## tetragonal Ba2TiVO6 [No. 123]
r2SCAN results
largest atomic moment: 0.84 μB
magnetisation: 0.00 T
size of the spin polarisation at Fermi level: 0.0 %
lead of parallel spins over the best other order: -8 meV per magnetic atom

## Li2MnVO4 [Imma]
r2SCAN+rVV10 results
largest atomic moment: 3.26 μB
magnetisation: 0.00 T

## orthorhombic W2Co3Be [No. 63]
r2SCAN results
largest atomic moment: 1.78 μB
magnetisation: 0.93 T
size of the spin polarisation at Fermi level: 39 %
lead of parallel spins over the best other order: 42.5 meV per magnetic atom

## tetragonal LiMnZnAs2 [No. 82]
r2SCAN results
largest atomic moment: 4.00 μB
magnetisation: 0.47 T
size of the spin polarisation at Fermi level: 100 %
lead of parallel spins over the best other order: 112 meV per magnetic atom

## NaTl2MoF6 [Fm-3m]
PBE results
largest atomic moment: 1.69 μB
magnetisation: 0.00 T
lead of parallel spins over the best other order: 0.0 meV per magnetic atom

## BaMn2SiP [P4/mmm]
r2SCAN results
largest atomic moment: 3.55 μB
magnetisation: 0.00 T
size of the spin polarisation at Fermi level: 0.0 %
lead of parallel spins over the best other order: -231 meV per magnetic atom

## triclinic Ti4Si2O11 [No. 2]
r2SCAN results
largest atomic moment: 0.62 μB
magnetisation: 0.13 T
size of the spin polarisation at Fermi level: 83 %
lead of parallel spins over the best other order: 31 meV per magnetic atom

## triclinic NiRhF7 [No. 2]
r2SCAN+U results
largest atomic moment: 1.75 μB
magnetisation: 0.35 T
lead of parallel spins over the best other order: 1 meV per magnetic atom